Simulation summary

Crystal, Space group, Case, Theory, Remark, Result
cubic francium thallium chloride (FrTlCl3), "Fm-3m, No. 225", "(110) slab, 7.8 Å slab", DFT (PBEsol), -, electron affinity χ 4.48 eV
LaYSc2Pt4, P4/mmm, -, DFT (PBEsol), -, atomic volume 19.6 Å3/atom
YCoAl2, Cmcm, "(001) surface, 14.0 Å film", HSE06 hybrid DFT, -, computed band gap 0.00 eV
trigonal chromium selenide (Cr2Se3), "P-31c, No. 163", "Zn dopant on a Cr site (site 2 of 3), 1 of 16 replaced", optB86b-vdW, "doubtful: the average over energy may be far from the value at the Fermi level itself, and can even change the other way", spin polarization around the Fermi energy 79.20 %